Simulation summary

[DFT-PBEsol] CoPtPdRu [Pmmm] (remark: doubtful: it includes the strain energy of another functional's geometry): energy of formation = 0.18 eV per atom
[SevenNet-0 (machine-learned potential)] rhombohedral GaBNSb [R3m, #160]: energy of formation = 0.01 eV per atom
[DFT-r2SCAN] monoclinic Hf₃NbTi₂N₆ (hafnium niobium titanium nitride) [C2/m, #12]: density of states within about 0.4 eV of the Fermi level = 0.410 states/eV per atom
[DFT-PBE] orthorhombic YScInN₃ (yttrium scandium indium nitride) [Cmcm, #63] (remark: doubtful: it includes the strain energy of another functional's geometry): energy relative to the I4mm order = -4.162 meV/atom
[WC] tetragonal intermetallic Ti₄IrAg₃ [P4/mmm, #123]: density of states within about 0.2 eV of the Fermi level = 1.295 states/eV per atom
[DFT-PBE] hexagonal intermetallic Ru₂Co₃Ni₅ [P-6m2, #187]: density of states within about 0.2 eV of the Fermi level = 1.573 states/eV per atom, spin polarisation near the Fermi level = -51.74 %, largest spin moment on one atom = 1.509 μB
[DFT-PBE] W3MoO12 [Pmm2], -2.4% biaxial strain in the (001) plane, other dimensions held (remark: doubtful): hole mass (harmonic mean over directions) = 1.606 m_e
[DFT (LDA)] YAsTeSe [R3m]: calculated band gap = 0.00 eV
[DFT-PBEsol] monoclinic Ru₂GeSi [P2₁, #4], (001)-plane biaxial strain: +1.5%: lowest optical phonon at the zone centre (negative if imaginary) = 131.5 cm⁻¹
[DFT-PBE] cubic W₂CoSi (tungsten cobalt silicide) [F-43m, #216]: elastic constant C12 = 218.0 GPa, elastic constant C44 = 72.96 GPa, largest spin moment on one atom = 0.846 μB, Poisson's ratio (Hill average) = 0.393, longitudinal speed of sound in a polycrystal = 4.843 km/s, transverse speed of sound in a polycrystal = 2.033 km/s
[DFT-PBE] rhombohedral GaInNSb [R3m, #160], (0001)-plane biaxial strain: +0.8%: calculated band gap = 0.00 eV
[PET-OMat-S (machine-learned potential)] tetragonal intermetallic FePt₂Ni₃ [P4/mmm, #123], (001)-plane biaxial strain: -1%: volume = 12.6 Å³ per atom
[rSCAN] simple cubic Bi: density of states within about 0.2 eV of the Fermi level = 0.519 states/eV per atom, mean Fermi velocity = 17.70 10⁵ m/s
[DFT-r2SCAN] hexagonal intermetallic AgInSn₂ [P-6m2, #187]: volume = 26.0 Å³ per atom
[optB86b-vdW] Cs2MoNaF6 [Fm-3m]: largest spin moment on one atom = 2.597 μB
[rSCAN] orthorhombic HCoSe₂ [Cmcm, #63]: density of states within about 0.2 eV of the Fermi level = 0.292 states/eV per atom